Computed values

Formula & Space group & Theory & Result \\
\hline
Pt$_{5}$Be$_{4}$Zn & P4/mmm, tetragonal & DFT (r2SCAN) & NN Pt–Be separation 2.40 Å; NN Pt–Zn separation 2.72 Å \\
La$_{4}$Mg$_{3}$Ni$_{2}$ & P2/m, monoclinic & DFT (r2SCAN) & ħω_p 2.72 eV; root-mean-square Fermi velocity 2.84 ×10⁵ m/s; ρλ 21.1 ×10⁻¹⁶ Ω m²; lowest Drude plasma frequency 2.54 eV; ħω_p (max) 2.90 eV; ρλ along the most favorable axis 18.9 ×10⁻¹⁶ Ω m² \\
Ga$_{2}$Ti$_{2}$O$_{7}$ & P2$_{1}$/c, monoclinic & r2SCAN+SOC & r2SCAN band gap with spin-orbit coupling 3.76 eV \\
SrMgB12 & P4/mmm & DFT (r2SCAN) & EFG V$_{zz}$ (Sr) 0.193 ×10²¹ V/m²; (V$_{xx}$ − V$_{yy}$)/V$_{zz}$ at the Sr site 0.00; absolute value of the nuclear quadrupole coupling constant of strontium 1.42 MHz; Sr NQR frequency ν$_{NQR}$ (highest line) 0.237 MHz; EFG V$_{zz}$ (Mg) -0.043 ×10²¹ V/m²; (V$_{xx}$ − V$_{yy}$)/V$_{zz}$ at the Mg site 0.00 \\
CoNi8Cu2 & C2/m & DFT (r2SCAN) & mean atomic volume 10.7 Å3/atom \\
LiMoF$_{6}$ & C2/m, monoclinic & r2SCAN+U & electron effective mass 12.00 mₑ \\
CaIr$_{4}$Si$_{2}$ & P4$_{2}$/mnm, tetragonal & DFT (r2SCAN) & enthalpy of formation -0.71 eV atom⁻¹ \\
CsHS$_{3}$ & P2$_{1}$, monoclinic & hybrid DFT (HSE06) & theoretical E$_{g}$ 2.81 eV \\
ZnCoFe$_{4}$O$_{8}$ & R3m, rhombohedral & hybrid DFT (HSE06) & largest sphere-integrated Fe moment magnitude 4.00 μB; largest sphere-integrated Co moment magnitude 2.44 μB; largest sphere-integrated O moment magnitude 0.29 μB \\
Cs3At2Br & P-3m1 & r2SCAN+rVV10 & m$_{h}$ (∥ ab) 2.8 mₑ; c-axis hole effective mass 28 mₑ \\
Ca$_{2}$Mg$_{3}$Ag & P6$_{3}$/mmc, hexagonal & DFT (r2SCAN) & absorptive part of the interband relative permittivity at 0.5 eV 88; absorptive part of the interband relative permittivity at 0.75 eV 41; absorptive part of the interband relative permittivity at 1 eV 34; absorptive part of the interband relative permittivity at 1.25 eV 23; absorptive part of the interband relative permittivity at 1.5 eV 16; absorptive part of the interband relative permittivity at 2 eV 6.3 \\
KHgCdF$_{6}$ & P312, trigonal & DFT (r2SCAN) & mean atomic volume 18.2 Å3/atom \\
C$_{18}$H$_{14}$Cl$_{2}$N$_{2}$Pt & C2/c, monoclinic & r2SCAN+rVV10 & enthalpy of formation -0.08 eV atom⁻¹ \\
ordered Hf$_{0.75}$Zr$_{0.25}$Pd$_{3}$ & P4/mmm, tetragonal & DFT (r2SCAN) & mean atomic volume 15.8 Å3/atom \\
Ca$_{2}$Ag$_{4}$ZnGa$_{3}$ & P$\bar{4}$m2, tetragonal & DFT (r2SCAN) & ⟨V$_{Bader}$⟩(Ca) 14.9 Å^3; ⟨V$_{Bader}$⟩(Ag) 23.9 Å^3; ⟨V$_{Bader}$⟩(Zn) 17.7 Å^3; ⟨V$_{Bader}$⟩(Ga) 20.4 Å^3 \\
FeIrGa & P-62m & r2SCAN+SOC & magnetocrystalline anisotropy K 5.40 MJ/m³; magneto-crystalline anisotropy energy E$_{MCA}$ 1.4 meV per magnetic atom; magnetocrystalline anisotropy field μ₀H_A 14 T; κ (magnetic hardness) 2.74; theoretical maximum energy product 180 kJ/m³; spin-only saturation magnetization μ₀M_s 0.95 T \\